Simulation summary

compound, symmetry, measured, functional, result
fcc Pb, -, "density = 11370 kg/m³ (approximate), cohesive energy = 195 kJ/mol (heat of atomisation)", r2SCAN, ρ 11.03 g cm⁻³; ΔE vs. competing phases -1 meV per atom; E_coh per atom 2.82 eV per atom; DOS at the Fermi level 0.49 per eV per atom
sphalerite (ZnS), -, "density = 4.09 g/cm³ (α, cubic, 293 K), cohesive energy = 609 kJ/mol, or 3.16 eV per atom (zinc blende)", r2SCAN, ρ 4.13 g cm⁻³; ΔE vs. competing phases -599 meV per atom; E_coh per atom 3.19 eV per atom
zinc-blende InSb, F-43m, "density = 5.7751 g/cm³ (zincblende, 300 K), cohesive energy = 2.71 eV per atom (298 K, enthalpy of atomization at 25 C)", r2SCAN+rVV10, ρ 5.67 g cm⁻³; ΔE vs. competing phases -183 meV per atom; E_coh per atom 2.92 eV per atom
Bi₂PbTl, "P4/mmm, tetragonal", -, r2SCAN, ρ 10.90 g cm⁻³; ΔE vs. competing phases 92 meV per atom; E_coh per atom 2.31 eV per atom; DOS at the Fermi level 0.49 per eV per atom
perovskite-type NbRbO₃, "Amm2, orthorhombic", -, r2SCAN, ρ 5.45 g cm⁻³; ΔE vs. competing phases 28 meV per atom; E_coh per atom 5.84 eV per atom
rhombohedral MnNiLa₂O₆, "R3̄, rhombohedral", -, r2SCAN, ρ 7.01 g cm⁻³; ΔE vs. competing phases -45 meV per atom; E_coh per atom 6.12 eV per atom